DFT results

gas-phase dissociative ionization e⁻ + GaMeI → GaMe⁺ + I + 2 e⁻ | ωB97M-V//ωB97X-D3(BJ) (remark: not checked against measurements) | reaction threshold energy from thermochemistry at 0 K 9.40 eV
(3-dimethylaminopropyl)dimethylindium adsorbed on amorphous InGaZnO4 with 6.9 OH per nm², coverage 0.86 per nm², intact | HSE06-D3//r2SCAN+rVV10 (remark: not checked against measurements; partly dissociated, with a bond stretched by over 18%; one small patch, and a learned potential made the glass; the surface is metastable, as it has a lower form; a bond of the surface opens) | ΔE<sub>ads</sub> (negative means binding) -1.37 eV
ZrO<sub>2</sub> (polar orthorhombic, Pca2_1) co-doped with La on 3.12% and Ga on 3.12% of cation sites, with charge-compensating vacancies on 1.56% of the O sublattice, stress-free, one quasi-random Zr30LaGaO63 cell, uniform polarization reversal with oxygen crossing the cation planes, through Pbcm | HSE06 on r2SCAN+rVV10 geometries (remark: not checked against measurements) | barrier height for polarization switching 148.5 meV per formula unit
monoclinic HfO2 (space group P21/c), Al on Hf's site next to interstitial H, charge +1, spin 1/2, about C1 symmetry, nucleus: Hf with 7 O at 2.03 to 2.20 Å, 2.2 Å from the atom with the most spin | HSE (remark: a lower, rearranged state exists; the isotropic part lacks core polarization) | ¹⁷⁷Hf A-tensor eigenvalue of smallest magnitude -14.3 MHz | intermediate-magnitude principal value of the ¹⁷⁷Hf hyperfine tensor -15.5 MHz | principal component of A(¹⁷⁷Hf) with the largest absolute value -16.8 MHz
4H-carborundum, complex formed by a Si vacancy defect and F in an interstitial position (Vac<sub>Si</sub>–F<sub>i</sub>), 4H polytype, charge -2, spin 1/2, on the quasi-cubic site of Si, about Cs symmetry, nucleus: C with 4 Si at 1.86 to 1.90 Å, 2.86 Å from the atom with the most spin, mean of 2 alike | r2SCAN on HSE06 geometries | Voronoi spin population of the atom 0.035 electrons
an O vacancy near the interface of amorphous HfO2 on amorphous InGaZn4O7, 4.0 Å into the amorphous InGaZn4O7 from interface 2, at a site bonded to 1 Ga + 2 Zn | r²SCAN (remark: one site in one model; includes a wider rearrangement of the stack; not converged with the cell's size; a lower structure may be missing; the same calculation in HSE06 missed its lab check) | effective correlation energy U (negative for negative-U behavior), charge state +1 -0.81 eV
diffusion of subsurface H toward the Rh(111) surface, the most weakly bound atom of an adsorbed layer of 10.6 H atoms/nm² (6 per cell), with the others left on the surface, from its most stable site 2.15 to 4.3 Å deep to that up to 2.15 Å deep, no tunneling | r2SCAN+rVV10 + harmonic transition-state theory on rescaled rev-vdW-DF2 geometries and vibrations (remark: not checked against measurements; the slab may have a lower magnetic state) | rate constant at 200 °C expressed as log₁₀(k/s⁻¹) 7.3 | rate constant at 300 °C expressed as log₁₀(k/s⁻¹) 8.3 | rate constant at 400 °C expressed as log₁₀(k/s⁻¹) 8.9
Ge on Mo's site in free-standing monolayer 2H-MoS2 | HSE (remark: the spin is unsure; such sites, shapes and spins missed their lab check) | N_↑ − N_↓ (q = +1) 3 Bohr magnetons | N_↑ − N_↓ (q = 0) 2 Bohr magnetons
gaseous V(OMe)⁺, cation of: methoxovanadium | ωB97M-V//ωB97X-D3(BJ) | spin degeneracy of the electronic ground state 4
thermal ALD of WSi<sub>2</sub> on Si-terminated tetragonal WSi<sub>2</sub>(112) using WO<sub>2</sub>Cl<sub>2</sub> and then SiH<sub>3</sub>CH<sub>3</sub>, doses: 10 Pa for 2 s then 100 Pa for 10 s, with 5 s purges | a mean-field microkinetic model on r2SCAN+rVV10//rev-vdW-DF2 (worse than guessing on published processes) (remark: this model missed its lab check; some by-products' volatility is assumed; saturation is unsure, as dense layers rebuild the surface; no growth of WSi2, with solid SiO2 favoured; that may be false, as this functional puts deposition too far uphill) | net growth per cycle (GPC) of Si at 100 °C 0.00 atoms/nm² | net growth per cycle (GPC) of W at 100 °C 0.00 atoms/nm² | net growth per cycle (GPC) of Si at 200 °C 0.00 atoms/nm² | net growth per cycle (GPC) of W at 200 °C 0.00 atoms/nm²
a regular O atom near the interface of amorphous HfO2 on amorphous InGaZnO4, 2.0 Å into the amorphous InGaZnO4 from interface 2, total charge +1, reaction: O-H → H on another O, sought towards the channel's middle | r²SCAN (remark: one path at one site in one model; may include a change elsewhere in the stack; more than one step, with one saddle converged; only H's modes are counted; not checked against measurements) | ZPE(TS) − ZPE(initial state), H isotope -0.105 eV | ZPE correction to the forward barrier (D) -0.075 eV | zero-point energy correction to the reverse barrier for hydrogen -0.139 eV | ΔZPE‡_rev (D) -0.099 eV | zero-point energy contribution to ΔE of reaction, with hydrogen 0.034 eV | zero-point energy contribution to ΔE of reaction, with deuterium 0.024 eV
ZrO2 (space group P42/nmc), Al on Zr's site | r²SCAN (remark: this charge state isn't settled) | μ_Al in the PAW sphere at defect charge state q = +2 0.00 Bohr magnetons
Si (space group Fd-3m), Ti on Si's site at the Lomer edge dislocation, Burgers vector 1/2⟨110⟩, line along ⟨110⟩, glide plane (001), core structure: 5/7 ring, one defect per 15.4 Å of line | r²SCAN (remark: this method missed its lab check; the crystal between the cell's cores is strongly sheared) | dislocation binding energy for a Fermi level 0.21 eV above the valence band maximum, positive if attractive 1.32 eV | dislocation binding energy for a Fermi level 0.54 eV above the valence band maximum, positive if attractive 1.32 eV
gas-phase ion-pair formation e⁻ + AuMe(PH3) → Au(PH3)⁺ + CH3⁻ + e⁻ | CCSD(T)//ωB97X-D3(BJ) (remark: not checked against measurements) | reaction threshold energy from thermochemistry at 0 K 9.71 eV
wurtzite Al0.67Sc0.33N with Hf on 4.17% of the cation sites and C on 4.17% of the anion sites, stress-free, one quasi-random Al30Sc16Hf2C2N46 cell, single domain | HSE (remark: not checked against measurements) | elastic stiffness C<sub>11</sub> 308 GPa | elastic stiffness C<sub>12</sub> 155 GPa | elastic stiffness C<sub>13</sub> 133 GPa | elastic stiffness C<sub>33</sub> 190 GPa | elastic stiffness C<sub>44</sub> 110 GPa
RuCpEt(CO)2 adsorbed on bare RuO2(110), coverage 0.85 per nm², intact | vdW-DF2 | shortest adsorbate–surface O–Ru distance 2.36 angstrom